## ordered Ba0.5Sr0.5 (No. 65)
DFT-PBEsol results
heat of formation: 0.00 eV per atom

## Ga3BP4 (No. 160)
SCAN0 results
computed Eg (direct): 2.479 eV

## SrAl2Y (Fm-3m)
DFT-PBEsol results
remark: doubtful: two programs disagree under PBEsol
e-ph coupling constant: 0.468

## Y3Hg2In intermetallic (No. 123)
r2SCAN+SOC results
atomic volume: 25.6 Å3/atom